compound	case	method	remark	result
the reaction CCHC* → CHC* + C* on Rh(111) precovered with 13.9 O per nm²	1.01 nm² cell	harmonic transition-state theory on r2SCAN+rVV10//rev-vdW-DF2	the same calculation in rev-vdW-DF2 missed its lab check on clean surfaces' barriers; an adsorbed atom has sunk below the surface; the saddle has no imaginary mode on a rigid slab; the surface itself rearranges; the layer rearranges into a higher form than its reference, and a lower one may exist; the barrier may be too low, as DFT didn't follow the whole path; the slab's lower magnetic state isn't used	log10(k$_{rev}$/s⁻¹) at 300 °C, per site at unit coverages -10.8
bare anatase TiO2(101)	ordered monolayer of the carboxylic acid C7H6O2 (R-COOH → RCOO* + H*, R = phenyl, H* on a surface anion), 2.58 molecules per nm², 1 per cell	rev-vdW-DF2	this kind of calculation missed its lab check; such tilts were far too large	chain tilt angle from the surface normal 50 degrees